Computed values

Al(CH3)F* → AlF* + CH3* on Al/Ru-terminated RuAl(110)
functional: harmonic transition-state theory on RPBE//rev-vdW-DF2
remark: no saddle, as the path falls straight to the products
log₁₀ of the forward rate constant k_f (s⁻¹) at 200 °C: 12.0
log₁₀ of the forward rate constant k_f (s⁻¹) at 300 °C: 12.0
log₁₀ of the forward rate constant k_f (s⁻¹) at 400 °C: 12.1
log10 k_b (s⁻¹ per site, unit coverages) at 300 °C: 11.3

the reaction NH3* → NH2* + H* on Rh(211) precovered with 1.7 (Cp) per nm², 1.78 nm² cell
functional: harmonic transition-state theory on rev-vdW-DF2
remark: this method missed its lab check on clean surfaces' barriers; the search may have missed a lower arrangement of the layer
log₁₀ of the forward rate constant k_f (s⁻¹) at 200 °C: 5.0
log₁₀ of the forward rate constant k_f (s⁻¹) at 300 °C: 6.2
log₁₀ of the forward rate constant k_f (s⁻¹) at 400 °C: 7.1
log10 k_b (s⁻¹ per site, unit coverages) at 300 °C: 1.7

the reaction MoOCl4* → MoOCl3* + Cl* on Mo(321) precovered with 5.4 Al per nm², 1.11 nm² cell
functional: harmonic transition-state theory on rev-vdW-DF2
remark: this method missed its lab check on clean surfaces' barriers; an adsorbed state may be short-lived; it may split as it lands; may be too fast, as any rise to the separated fragments isn't counted
log₁₀ of the forward rate constant k_f (s⁻¹) at 200 °C: 12.3
log₁₀ of the forward rate constant k_f (s⁻¹) at 300 °C: 12.4
log₁₀ of the forward rate constant k_f (s⁻¹) at 400 °C: 12.4

HCOOH(ads) → HCOO(ads) + H(ads) on Ru(10-15) at an O precoverage of 8.9 nm⁻², surface cell area 1.35 nm²
functional: harmonic transition-state theory on rev-vdW-DF2
remark: this method missed its lab check on clean surfaces' barriers; the layer rearranges into a higher form than its reference, and a lower one may exist; the search may have missed a lower arrangement of the layer
log₁₀ of the forward rate constant k_f (s⁻¹) at 200 °C: 5.4
log₁₀ of the forward rate constant k_f (s⁻¹) at 300 °C: 6.8
log₁₀ of the forward rate constant k_f (s⁻¹) at 400 °C: 7.8
log10 k_b (s⁻¹ per site, unit coverages) at 300 °C: 4.9

Pt(acac)2(ad) → Pt(CH3C(O)CHC(CH2)O)(acac)(ad) + H(ad) on the (111) face of platinum, acac: acetylacetonate
functional: harmonic transition-state theory on optB88-vdW//rev-vdW-DF2
remark: the same calculation in rev-vdW-DF2 missed its lab check on barriers
log₁₀ of the forward rate constant k_f (s⁻¹) at 200 °C: 4.1
log₁₀ of the forward rate constant k_f (s⁻¹) at 300 °C: 5.5
log₁₀ of the forward rate constant k_f (s⁻¹) at 400 °C: 6.5
log10 k_b (s⁻¹ per site, unit coverages) at 300 °C: 4.0
log10 γ at 300 °C, γ = reaction probability per gas-surface collision: 0.0

reaction Hf(HN(CH3)2)(N(CH3)2)3(NH)* → Hf(N(CH3)2)3(NH)* + HN(CH3)2* on Hf/N-terminated HfN(100)
functional: harmonic transition-state theory on optB88-vdW//rev-vdW-DF2
remark: the same calculation in rev-vdW-DF2 missed its lab check on barriers; no saddle was found on the path
log₁₀ of the forward rate constant k_f (s⁻¹) at 200 °C: 7.3
log₁₀ of the forward rate constant k_f (s⁻¹) at 300 °C: 8.5
log₁₀ of the forward rate constant k_f (s⁻¹) at 400 °C: 9.3
log10 k_b (s⁻¹ per site, unit coverages) at 300 °C: 2.1

the reaction CH2CNCH* → CH2CN* + CH* on Co/Si-terminated CoSi2(110)
functional: harmonic transition-state theory on optB88-vdW//rev-vdW-DF2
remark: the same calculation in rev-vdW-DF2 missed its lab check on barriers
log₁₀ of the forward rate constant k_f (s⁻¹) at 200 °C: 2.5
log₁₀ of the forward rate constant k_f (s⁻¹) at 300 °C: 4.4
log₁₀ of the forward rate constant k_f (s⁻¹) at 400 °C: 5.8
log10 k_b (s⁻¹ per site, unit coverages) at 300 °C: 3.2

reaction Zr(cyclo[CCHCHCHCH])(N(CH3)2)3* → Zr(N(CH3)2)3* + cyclo[CCHCHCHCH]* on Al-terminated D023-ZrAl3(110)
functional: harmonic transition-state theory on optB88-vdW//rev-vdW-DF2
remark: the same calculation in rev-vdW-DF2 missed its lab check on barriers
log₁₀ of the forward rate constant k_f (s⁻¹) at 200 °C: 4.8
log₁₀ of the forward rate constant k_f (s⁻¹) at 300 °C: 6.1
log₁₀ of the forward rate constant k_f (s⁻¹) at 400 °C: 7.0
log10 k_b (s⁻¹ per site, unit coverages) at 300 °C: 6.0